Simulation summary

r2SCAN+U gives the cesium potassium chromium oxide CsK2CrO4 (space group I-42m) a number of electrons in occupied 5p states per Cs atom of 5.9, an occupied Cs 5p band center relative to the valence band maximum of -9.42 eV, a number of electrons in occupied 3p states per K atom of 5.9, an occupied K 3p band center relative to the valence band maximum of -14.20 eV, a number of electrons in occupied 3d states per Cr atom of 3.9 and an occupied Cr 3d band center relative to the valence band maximum of -4.92 eV.
r2SCAN gives intermetallic Sr2RhZn2 (space group C2/m) an average net Bader charge per Sr atom of 1.27 e, an average net Bader charge per Rh atom of -1.40 e and an average net Bader charge per Zn atom of -0.57 e.